Computed values

formula & space group & theory & average electron effective mass [mₑ] \\
\hline
Mg1 Te4 Y2 & C2/m & r2SCAN+rVV10 & 0.55 \\